Computed values

With DD-RSH-CAM, we obtain for interstitial Cu in Ge4Se3S (P-1) (an ordered alloy) a distance from the Cu atom to its nearest neighbour, Ge (charge +1) of 2.39 Å.